DFT results

α-cristobalite SiO2(101) surface with 4.9 single silanol groups per nm², surface O atom (bonded to H and Si, and to V of the adsorbate; level with the adsorbate-free surface's top heavy atom) beside the adsorbed product of the step O-VO(OiPr)2* + H → O-VO(OiPr)* + iPrOH (earlier: VO(OiPr)3 binds at O-H and loses OiPr as iPrOH), coverage 0.61 per nm²; HSE06 ΔSCF on r2SCAN+rVV10 geometries (remark: its lab check passed, but had no case like this; the product may have lower forms); O 1s BE (vs. E_vac of the adsorbate-free surface, one-point calibration to experiment) 539.79 eV; oxygen 1s core-electron binding energy shift (ΔCEBE) from the same level in the substrate 1.83 eV
hydroxylated HfO2 (monoclinic) (001), 7.6 bridging OH/nm^2, reaction O-H* + Ta(NMe2)5 → O-Ta(NMe2)4* + HNMe2 (first ligand exchange), 1.06 nm² cell; transition-state theory on ωB97M-V//r2SCAN+rVV10 (remark: r2SCAN+rVV10 missed its lab check on barriers; crowded by its periodic images); log k (base 10, s⁻¹) referenced to the adsorbed state, T = 100 °C 11.1; log k (base 10, s⁻¹) referenced to the adsorbed state, T = 200 °C 11.3; log k (base 10, s⁻¹) referenced to the adsorbed state, T = 300 °C 11.4; log k (base 10, s⁻¹) referenced to the adsorbed state, T = 400 °C 11.5